Calculated properties

Within DFT-r2SCAN, the (0001) face of trigonal rhodium germanide (Rh3Ge2) (space group #164) is found to have an E_surf of 1.54 J/m^2.
Within DFT-r2SCAN, the (100) face of orthorhombic intermetallic Y3Cu2Al9 (space group #71) is found to have an E_surf of 1.29 J/m^2.
Within DFT-r2SCAN, the (11-21) surface of Ta2Co3Ga (space group P63/mmc) is found to have an E_surf of 2.68 J/m^2.
Within DFT-r2SCAN, the (001) face of monoclinic ordered Sc0.125Ga0.875N (space group #8) is found to have an E_surf of 1.71 J/m^2.
Within DFT-r2SCAN, the (331) face of β-Cu2Se (remark: perhaps lowered by a distortion) is found to have an E_surf of 0.11 J/m^2.
Within DFT-PBEsol, the (001) face of monoclinic BaLaPd4GeSi3 (space group #11) (different surface termination) is found to have an E_surf of 0.91 J/m^2.
The (211) surface of Ag2PbO2 (space group C2/c) was studied in DFT-r2SCAN, where its E_surf equals 0.46 J/m^2.
The (100) surface of Co2Pt6B (space group Fm-3m) was studied in DFT-r2SCAN, where its E_surf equals 1.85 J/m^2.
The (001) face of orthorhombic scandium molybdenum germanide (ScMoGe) (space group #62) was studied in DFT-r2SCAN, where its E_surf equals 2.12 J/m^2.
Within DFT-r2SCAN, the (10-10) face of hexagonal K3Ta3Si2O13 (space group #189) is found to have an E_surf of 1.06 J/m^2.
The (10-11) face of rhombohedral intermetallic Mn9Cu2Al5 (space group #166) was studied in DFT-r2SCAN, where its E_surf equals 1.70 J/m^2.
Within r²SCAN+rVV10, the (0001) face of rhombohedral lutetium indium sulfide (LuInS2) (space group #166) (remark: may be polar) is found to have an E_surf of 0.72 J/m^2.
Within DFT-r2SCAN, the (20-21) face of hexagonal Ta2CP (space group #194) is found to have an E_surf of 2.15 J/m^2.
Within r²SCAN+U, the (111) face of triclinic Ca7BeMn8Te8O48 (space group #1) is found to have an E_surf of 1.10 J/m^2.
Within DFT-r2SCAN, the (100) face of orthorhombic Si12C11 (space group #21) is found to have an E_surf of 2.22 J/m^2.
The (10-11) surface of CaO (space group P63/mmc) was studied in DFT-r2SCAN, where its E_surf equals 1.19 J/m^2. Experimentally, CaO (Fm-3m) has a mean surface energy of 1.31 J/m² (heat of solution).